With DFT (r2SCAN), we obtain for TaNb10 (C2/m) an elastic constant (C11) of 251 GPa, an elastic constant (C12) of 138 GPa, an elastic constant (C13) of 146 GPa, an elastic constant (C22) of 254 GPa, an elastic constant (C23) of 135 GPa and an elastic constant (C33) of 251 GPa. Calculations on Cm2SiAt2 (#164) with r2SCAN+rVV10 yield a states at the Fermi level per eV per atom of its element (Cm 6d) of 0.16, a states at the Fermi level per eV per atom of its element (Cm 5f) of 0.009, a states at the Fermi level per eV per atom of its element (Si 3p) of 0.13 and a states at the Fermi level per eV per atom of its element (At 6p) of 0.047. With r2SCAN+U, we obtain for Ce1 Cu1 F8 Na2 (#2) a site moments (Cu) of 0.78 μB. With DFT (r2SCAN), we obtain for Bi2AmO4Br (P4/mmm) a nearest neighbours (Bi–O) of 2.24 Å, a nearest neighbours (Am–O) of 2.45 Å and a nearest neighbours (Bi–Br) of 3.50 Å. Calculations on La5 N2 Sn2 (#123) with r2SCAN+rVV10 yield a permittivity at 633 nm (ε1) of 9.8 and a permittivity at 633 nm (ε2) of 14. Calculations on F6 Li1 Pu1 (#148) with DFT (r2SCAN) yield a site moments (Pu) of 2.66 μB. With r2SCAN+rVV10, we obtain for Bi1 Cl6 K1 Na2 (#146) a band centre from the valence band top (filled shells, Cl 3p) of -1.33 eV. Calculations on AsP2BrO8 (C2/m) with r2SCAN shifted to the HSE06 gap yield an onset of direct absorption at 1 per μm of 3.57 eV, a computed onset above band gap of 0.55 eV, an onset of direct absorption at 10 per μm of 5.43 eV, a direct absorption at 589 nm of 0.00 per μm and an efficiency of an ideal solar cell 0.5 μm thick by direct absorption of 1.3 %. Calculations on S2 Te1 Y2 (#164) with r2SCAN+rVV10 yield a bulk over shear modulus of 2.56, a longitudinal sound speed of 4.69 km/s, a transverse sound speed of 2.38 km/s, a mean sound speed of 2.67 km/s, a Debye temperature of 267 K and a minimum lattice thermal conductivity of 0.59 W/(m K). With r2SCAN+rVV10, we obtain for KLiScCl5 (C2/c) a mean Bader basin volume (K) of 22.0 Å³, a mean Bader basin volume (Li) of 3.6 Å³, a mean Bader basin volume (Sc) of 9.6 Å³ and a mean Bader basin volume (Cl) of 34.0 Å³. Calculations on H3 K1 Sn1 (#11) with DFT (r2SCAN) yield a nearest neighbours (Sn–H) of 1.80 Å and a nearest neighbours (K–H) of 2.85 Å. With DFT (r2SCAN), we obtain for CaZnF5 (C2/c) a plasma frequency of 1.14 eV, a rms Fermi velocity of 1.74 ×10⁵ m/s, a resistivity times mean free path of 67.3 ×10⁻¹⁶ Ω m², a lowest plasma frequency of 0.86 eV, a highest plasma frequency of 1.41 eV and a resistivity times mean free path along best axis of 44.9 ×10⁻¹⁶ Ω m². Calculations on Cs2PuO2F4 (C2/m) with r2SCAN+U yield a quadrupole coupling size (O) of 2.53 MHz, a highest NQR line (O) of 0.759 MHz, a field gradient Vzz (F) of -4.23 ×10²¹ V/m² and a field gradient's asymmetry (F) of 0.99. Calculations on Cu1 Nb1 O3 (#14) with DFT (r2SCAN) yield an electrons per atom (filled shells, Cu 3d) of 9.7, a band centre from the valence band top (filled shells, Cu 3d) of -0.87 eV, an electrons per atom (filled shells, Nb 4d) of 2.6, a band centre from the valence band top (filled shells, Nb 4d) of -5.67 eV, an electrons per atom (filled shells, O 2p) of 4.9 and a band centre from the valence band top (filled shells, O 2p) of -4.87 eV. Calculations on Br6 K1 Np1 Rb1 (#163) with r2SCAN+U yield a field gradient Vzz (Rb) of 0.91 ×10²¹ V/m², a field gradient's asymmetry (Rb) of 0.00, a quadrupole coupling size (Rb) of 2.95 MHz, a highest NQR line (Rb) of 1.47 MHz, a field gradient Vzz (K) of 0.72 ×10²¹ V/m² and a field gradient's asymmetry (K) of 0.00. With DFT (r2SCAN), we obtain for Ga6 In2 Zn1 (#10) (remark: metallic, and in good metals electrons carry most of the heat) a bulk over shear modulus of 4.11, a longitudinal sound speed of 3.29 km/s, a transverse sound speed of 1.41 km/s, a mean sound speed of 1.59 km/s, a Debye temperature of 176 K and a minimum lattice thermal conductivity of 0.47 W/(m K). With r2SCAN+rVV10, we obtain for Cl5 Cs1 Eu2 (#140) an electron mass (in the ab plane) of 0.70 m_e and an electron mass (along c) of 9.1 m_e. With DFT (r2SCAN), we obtain for Ge1 Mg2 Rh3 (#164) an absorption of a small sphere in water (400 to 700 nm) of 17 μm²/μm³ and an absorption of a small sphere in water (700 to 1350 nm) of 6.1 μm²/μm³. Calculations on Bi3 O7 Ti1 (#20) with DFT (r2SCAN) yield a net spin moment (with spin-orbit coupling) of 0.60 μB per formula unit. Calculations on B4 Dy4 F2 O11 (#15) with r2SCAN shifted to the HSE06 gap yield a refractive index at 589 nm (perpendicular to the bc plane) of 1.82, a refractive index at 589 nm (along b) of 1.83 and a refractive index at 589 nm (along c) of 1.85. With DFT (r2SCAN), we obtain for B2 Fe5 Mo1 Ti2 (#127) a plasma frequency of 1.02 eV, a rms Fermi velocity of 2.29 ×10⁵ m/s, a resistivity times mean free path of 113 ×10⁻¹⁶ Ω m², a lowest plasma frequency of 0.96 eV, a highest plasma frequency of 1.05 eV and a resistivity times mean free path along best axis of 106 ×10⁻¹⁶ Ω m². With DFT (r2SCAN), we obtain for Ni4 Pd1 Ti1 (#216) a bulk modulus of 208 GPa. Calculations on Sr2ZnMoO6 (C2/m) with DFT (r2SCAN) yield a mean Bader basin volume (Sr) of 15.8 Å³, a mean Bader basin volume (Zn) of 8.3 Å³, a mean Bader basin volume (Mo) of 8.2 Å³ and a mean Bader basin volume (O) of 12.7 Å³. With DFT (r2SCAN), we obtain for La4 Ni3 Sn8 (#25) a mean Bader charge (La) of 1.46 e, a mean Bader charge (Ni) of -0.62 e and a mean Bader charge (Sn) of -0.49 e.